DFT results

compound, space group, theory, remark, result
RbNiSe2O8, #148, r²SCAN+U, -, V/N 14.8 Å³ per atom
U2PaTl2Se6, #12, r²SCAN+rVV10, -, formation energy per atom -1.29 eV atom⁻¹
RhP3O9, P-1, r²SCAN, -, [011] hole mass 1.7 m_e
Zn3Au2NiSc3, #189, r²SCAN, -, average Sc Bader charge 1.63 e; average Ni Bader charge -0.98 e; average Au Bader charge -1.73 e; average Zn Bader charge -0.15 e
InGa2Te4, I-42m, r²SCAN+rVV10, -, mean In Bader volume 24.6 Å³; mean Ga Bader volume 19.9 Å³; mean Te Bader volume 41.2 Å³
CrPSe3, #2, r²SCAN+rVV10, -, hole mass 7° off [01−1] 0.96 m_e; valence-band hole effective mass at an angle of 20° to the reciprocal axis a* 3.8 m_e; hole mass 15° off [111] 9.8 m_e
AuPdNb, #107, r²SCAN, -, imaginary dielectric function ε2 (interband only) at 3 eV 12; imaginary dielectric function ε2 (interband only) at 5 eV 8.9
La3Ag2Au, Cmmm, r²SCAN, -, Au 5d orbital occupancy per atom 9.5; mean energy of the filled gold 5d states measured from the Fermi level -4.93 eV
MnBa2O4, #62, HSE, -, calculated energy band gap 2.37 eV
Ce3Ni2Si8, Cmmm, r²SCAN, -, average Ce Bader charge 1.46 e; average Ni Bader charge -0.76 e; average Si Bader charge -0.36 e
MgIr4, I4/m, r²SCAN, -, formation energy per atom -0.15 eV atom⁻¹
Ba3Si4As6, #11, r²SCAN+rVV10 shifted to the HSE06 gap, -, calculated absorption onset relative to the band gap 0.81 eV; optical absorption edge at 10 μm⁻¹ (direct transitions only) 2.46 eV; direct contribution to the absorption coefficient at 589 nm 3.5 per μm; theoretical maximum power conversion efficiency of a 0.5 μm thick solar cell from direct absorption 13.4 %
C4H12CuN10O2, #14, r²SCAN+rVV10, -, nearest-neighbour bond length d(O–H) 0.98 angstrom; nearest-neighbour bond length d(N–H) 1.02 angstrom; nearest-neighbour bond length d(C–H) 1.09 angstrom; shortest N–N bond length 1.31 angstrom; nearest-neighbour bond length d(C–N) 1.33 angstrom; nearest-neighbour bond length d(Cu–N) 2.01 angstrom
FeSrK2O4, #82, r²SCAN+U, -, electric field gradient (EFG) Vzz at oxygen nuclei -6.75 ×10²¹ V/m²; EFG asymmetry (O) 0.95; O quadrupolar coupling constant CQ (absolute value) 4.18 MHz; max. NQR freq. (O) 1.11 MHz
EuFeOSe, P4/nmm, r²SCAN, -, electric field gradient (EFG) Vzz at selenium nuclei 0.36 ×10²¹ V/m²; EFG asymmetry (Se) 0.00
NpSm3Rb4S8, #166, r²SCAN+rVV10, 4f levels left out, distance to the convex hull 0.0 meV/atom; crystallographic density Dx 4.72 g cm⁻³; total magnetic moment without the 4f contribution 4 μB per formula unit; formation energy per atom including spin-orbit coupling -2.076 eV atom⁻¹
ScRu3Al2, Cmmm, r²SCAN, -, imaginary dielectric function ε2 (interband only) at 0.5 eV 67; imaginary dielectric function ε2 (interband only) at 0.75 eV 40; imaginary dielectric function ε2 (interband only) at 1 eV 25; imaginary dielectric function ε2 (interband only) at 1.25 eV 17; imaginary dielectric function ε2 (interband only) at 1.5 eV 11; imaginary dielectric function ε2 (interband only) at 2 eV 10
Li2Ca3Al, P-3m1, r²SCAN, -, wavelength at the reflectance minimum 560 nm; reflectivity at the dip 44 %
Al2Fe9V, #123, r²SCAN, -, reflectivity (450 nm) 58 %; reflectivity (550 nm) 61 %; reflectivity (633 nm) 63 %; reflectivity (650 nm) 64 %
GaCo2MnC, #123, r²SCAN, -, shear modulus μ 82.8 GPa; E-modulus 209 GPa; transverse contraction ratio 0.26; crystallographic density Dx 7.63 g cm⁻³; bulk modulus B 144 GPa; A^U 0.64
Pt5MgTe, #123, HSE, -, calculated energy band gap 0.00 eV
Na5ClF4, #12, HSE, -, calculated energy band gap 6.07 eV
Ba3CaB24, P4/mmm, r²SCAN, -, orbital-resolved DOS at EF for Ba 5d (eV⁻¹ per Ba atom) 0.021; orbital-resolved DOS at EF for Ca 3d (eV⁻¹ per Ca atom) 0.014; orbital-resolved DOS at EF for B 2p (eV⁻¹ per B atom) 0.010
Y8GeP3Se4, #166, r²SCAN, -, imaginary dielectric function ε2 (interband only) at 3 eV 6.9; imaginary dielectric function ε2 (interband only) at 5 eV 7.3
IrLa2S5, #55, r²SCAN, -, V/N 21.4 Å³ per atom
CoLa4LiO8, #65, r²SCAN+U shifted to the HSE06 gap, -, refractive index at 589 nm for light polarized along a 2.22; b-axis refractive index at 589 nm 2.18; refractive index along the c axis at 589 nm 2.22
RaCs6Br8, #148, r²SCAN+rVV10, -, V/N 45.2 Å³ per atom
MnCd2Cs3Br9, #164, r²SCAN+U+rVV10, -, electron DOS effective mass 0.23 m_e; effective conduction band density of states (300 K) 2.8e+18 per cm³; splitting between the lowest CB and the next like-spin CB 1.71 eV; effective mass of holes 0.69 m_e; density of states effective mass of holes 1.4 m_e; valence-band effective DOS at room temperature 4.3e+19 per cm³
FrTiBr3, C2/m, r²SCAN+U+rVV10, -, pressure derivative of the band gap -72.6 meV/GPa; calculated band-gap deformation potential dE_g/d ln V 1.32 eV; calculated slope of the minimum direct gap vs. ln(V/V0) 1.28 eV; log-log slope of magnetic moment versus volume 0.02; bulk modulus B 18.2 GPa
Co2CaF6, #162, r²SCAN+U, -, average spin moment per Co atom including induced moments 3 μ_B
CuZnSn2As4, I-4, r²SCAN+rVV10, -, real part of the dielectric function at 633 nm 7.9; absorptive part ε2 of the complex permittivity for 633 nm light 9.2
Ba2Au4Ge3Sb, P-4m2, r²SCAN, -, hyperbolic window width 0.00 eV; average imaginary part of the interband relative permittivity (800–2500 nm) 30